V3Si5C8 [P3m1] was studied in DFT-PBEsol, where its density of states within about 0.4 eV of the Fermi level equals 0.390 states/eV per atom, its spin polarisation near the Fermi level equals 11.32 % and its largest spin moment on one atom equals 0.616 μB.
2H-WSe2 [P63/mmc] (+3.38% shear strain between [1-100] and [11-20]) was studied in mTASK (remark: doubtful), where its electron effective mass equals 0.56 electron masses.
Hf3S6Se2Ti [R-3m] was studied in DFT (r2SCAN), where its onset of strong absorption (10 per μm) equals 1.780 eV, its reflectance at 589 nm equals 39.05 %, its refractive index at 589 nm equals 3.783, its extinction coefficient at 589 nm equals 1.396, its refractive index at 193 nm equals 2.102 and its extinction coefficient at 193 nm equals 1.725.
CNb2Si [P6_3/mmc] was studied in PET-OMAD-S (machine-learned potential), where its volume equals 13.7 Å³ per atom.
Within DFT-PBEsol, Co5Ni [Cmmm] (+1.6% uniaxial strain along [100], other dimensions held) is found to have a magnetic moment of 1.46 μB per atom.
Within rVV10, CS14 [R-3m] (at 1 GPa) is found to have a hole mass (harmonic mean over directions) of 3.035 m_e.
Within PET-OMat-S (machine-learned potential), Co3CuTaTi [R3m] is found to have a formation energy of -0.17 eV per atom.
Within DFT (r2SCAN), Hg2SSeSnTe [Cmcm] is found to have a density of 8.178 g/cm³, a mean distance to the nearest neighbour of 2.844 Å, a lattice constant a of 5.809 Å, a lattice constant b of 18.30 Å, a lattice constant c of 5.797 Å and a mean distance from the Hg site to its 6 nearest neighbours of 2.963 Å.
Within PET-OMat-S (machine-learned potential), Pb2GaO3Br [P4/nmm] (at 9 GPa) is found to have a volume of 15.8 Å³ per atom.
Within DFT-PBEsol, Fe2GeMn4Si [P-4m2] (-2.4% biaxial strain in the (001) plane) (remark: doubtful) is found to have a magnetic moment of 0.51 μB per atom.
nitrous oxide (N2O) [Pnma] (+1.12% shear strain between [001] and [100]) was studied in mTASK (remark: doubtful: the result may have an error that comes from the set-up or the analysis), where its electron effective mass equals 5.44 electron masses.
Pt3RuSi4Zr2 [P-4m2] was studied in DFT-PBEsol, where its volume equals 15.8 Å³ per atom.
CrMoW [P-4m2] was studied in PET-OMat-S (machine-learned potential), where its elastic constant C44 equals 72.34 GPa, its Poisson's ratio (Hill average) equals 0.375, its longitudinal speed of sound in a polycrystal equals 5.176 km/s, its transverse speed of sound in a polycrystal equals 2.314 km/s and its elastic Debye temperature equals 314.7 K.
Within PET-OMat-S (machine-learned potential), Co2Ge2W [I4/mmm] is found to have a volume of 13.6 Å³ per atom.
Within LAK, CH7N7O4 [Pc] (at 4 GPa) is found to have an electron effective mass of 2.86 electron masses.
Within SevenNet-0 (machine-learned potential), Ge2S3 [Pnma] (remark: doubtful: it includes the strain energy of another functional's geometry) is found to have a formation energy of -0.25 eV per atom.
Within rev-vdW-DF2, Sc2S2Se [R-3m] is found to have a volume of 22.2 Å³ per atom.
Within DFT-PBEsol, O5Os2P [I4_1/amd] is found to have a density of states within about 0.4 eV of the Fermi level of 0.109 states/eV per atom.
Hg2SeSn2Te3 [R-3m] was studied in DFT (r2SCAN), where its formation energy equals -0.17 eV per atom.
Within DFT (r2SCAN), S2SeTeZn4 [P3m1] (-2% uniaxial strain along [0001]) is found to have a mean transverse strain of 0.478 %.
Ir8Zr [I4/mmm] was studied in MACE-MPA-0 (machine-learned potential), where its volume equals 15.0 Å³ per atom.
Cd3O8P2 [P-1] was studied in hybrid DFT (HSE06), where its formation energy equals -1.92 eV per atom.
Within vdW-DF, Al2Ti2W [C2/m] (at 5 GPa) is found to have a density of states within about 0.2 eV of the Fermi level of 0.692 states/eV per atom.
Ca5PdAg4 [P4/mmm] was studied in DFT (LDA), where its volume equals 22.2 Å³ per atom.